| formula | symmetry | theory | remark | mean distance between the tungsten site and the 6 closest atoms [Å] |
|---|---|---|---|---|
| ZrWSnS6 | Cm | r²SCAN+D3(BJ) | - | 2.431 |
| ordered Hf0.5Zr0.5WSeTe3 | Pm, No. 6 | rev-vdW-DF2 | - | 2.718 |
| NbS8TaWZr | Cm, No. 8 | r²SCAN+D3(BJ) | - | 2.437 |
| S2SnWY4 | P2/m, No. 10 | r2SCAN meta-GGA | - | 3.049 |
| S3SeSn2Te2W | Cm, No. 8 | rev-vdW-DF2 | - | 2.507 |
| Co2CrMo4W5 | C2/m, No. 12 | r2SCAN meta-GGA | - | 2.516 |
| Sr2W3O8 | C2/m | r2SCAN meta-GGA | - | 2.060 |
| W2Sn3Se10 | C2/m | r²SCAN+rVV10 | - | 2.552 |
| HfS6SnW | Cm, No. 8 | rev-vdW-DF2 | - | 2.437 |
| C2HfN2W3 | C2/m, No. 12 | r2SCAN meta-GGA | - | 2.213 |
| Mn3O8W | P2, No. 3 | r2SCAN meta-GGA | not the ground state | 1.930 |
| Mo2Se6W | C2/m, No. 12 | r²SCAN+rVV10 | - | 2.523 |